Computed values

* AuYZn in P63/mmc: r2SCAN principal EFG component Vzz at the Au site 43.3 ×10²¹ V/m², Au quadrupolar asymmetry parameter ηQ 0.00, magnitude of e²qQ/h at the Au site 573 MHz, maximum gold nuclear quadrupole resonance (NQR) frequency 286 MHz
* Ag(111) on top of LiTaO3(11−20) (lithium niobate type): r2SCAN+rVV10 with HSE06 band edges n-type SBH 1.34 eV
* orthorhombic dibarium silicate, promethium-on-barium substitution (Pm_Ba), Wyckoff position 4c at (0.01, 0.25, 0.19), growth conditions giving the defect its lowest formation energy: r2SCAN with HSE06 band edges (remark: further charges may be stable) E_form at the VBM (q = +1) -3.97 eV
* amorphous Fe46Ni38Hf16: r2SCAN (remark: a learned potential made the glass; the density missed its lab check) mean coordination by solid-angle shells 12.375, mean bond length by solid-angle shells 2.635 Å